DFT results

crystal	symmetry	system	functional	remark	result
PdGeS<sub>4</sub>	P2/m	at 8 GPa	rVV10	doubtful: it relaxed to a cell whose proportions differ from the given one's by over 8%; without LO-TO splitting	ω<sub>max</sub>(Γ) 346 cm^-1
Sc<sub>2</sub>MgSiO<sub>6</sub>	R-3	-	r²SCAN50+SOC	-	computed energy gap 10.2 eV
CaCsI<sub>3</sub>	Cmcm	-	DFT (PBEsol)	-	ΔE<sub>f</sub> -1.8 eV atom⁻¹
InTi<sub>3</sub>B	Pm-3m	-	mBEEF	-	ΔE<sub>f</sub> -0.5 eV atom⁻¹